Calculated properties

Q: What does r2SCAN give for mode I cleavage on (111) in cubic Cu3Au (Pm-3m, cubic) (L12 structure, cut between atomic planes 2.16 Å apart, with Cu and Au outermost on both sides)?
A: The decohesion stress at 0.15 Å opening without atomic relaxation is 12.3 GPa, the decohesion stress at 0.3 Å opening without atomic relaxation is 17.8 GPa, the decohesion stress at 0.45 Å opening without atomic relaxation is 19.1 GPa, the decohesion stress at 0.49 Å opening without atomic relaxation is 19.2 GPa, the decohesion stress at 0.6 Å opening without atomic relaxation is 18.8 GPa and the decohesion stress at 0.8 Å opening without atomic relaxation is 16.3 GPa.

Q: What does PBEsol give for cleavage fracture on a (100) plane decorated with Al_Fe substitutional defects in cubic Fe (Im-3m, cubic) (3.22 Al per nm² or 1 per 4 primitive cells of the plane, neutral cell, cut between atomic planes 1.39 Å apart)?
A: The decohesion stress at 0.25 Å opening without atomic relaxation is 25.7 GPa, the decohesion stress at 0.45 Å opening without atomic relaxation is 34.9 GPa, the decohesion stress at 0.65 Å opening without atomic relaxation is 37.4 GPa, the decohesion stress at 0.9 Å opening without atomic relaxation is 32.6 GPa, the decohesion stress at 1.4 Å opening without atomic relaxation is 19.5 GPa and the decohesion stress at 2.2 Å opening without atomic relaxation is 8.95 GPa.

Q: What does r2SCAN give for cleavage fracture on a (100) plane decorated with Ta_Ti substitutional defects in cubic TiN (Fm-3m, cubic) (2.79 Ta per nm² or 1 per 4 primitive cells of the plane, neutral cell, cut between atomic planes 2.12 Å apart, with Ti and N outermost on both sides)?
A: The decohesion stress at 0.25 Å opening without atomic relaxation is 29.8 GPa, the decohesion stress at 0.38 Å opening without atomic relaxation is 32.3 GPa, the decohesion stress at 0.45 Å opening without atomic relaxation is 31.9 GPa, the decohesion stress at 0.65 Å opening without atomic relaxation is 27.2 GPa, the decohesion stress at 0.9 Å opening without atomic relaxation is 19.1 GPa and the decohesion stress at 1.4 Å opening without atomic relaxation is 7.40 GPa.

Q: What does r2SCAN give for cleavage fracture on a (111) plane decorated with Bi_Cu substitutional defects in cubic Cu (Fm-3m, cubic) (9.04 Bi per nm² or 1 per 2 primitive cells of the plane, neutral cell, cut between atomic planes 2.06 Å apart) (remark: the guests by themselves already part the crystal)?
A: The decohesion stress at 0.25 Å opening without atomic relaxation is 4.76 GPa, the decohesion stress at 0.45 Å opening without atomic relaxation is 6.08 GPa, the decohesion stress at 0.51 Å opening without atomic relaxation is 6.07 GPa, the decohesion stress at 0.65 Å opening without atomic relaxation is 5.94 GPa, the decohesion stress at 0.9 Å opening without atomic relaxation is 5.34 GPa and the decohesion stress at 1.4 Å opening without atomic relaxation is 3.30 GPa.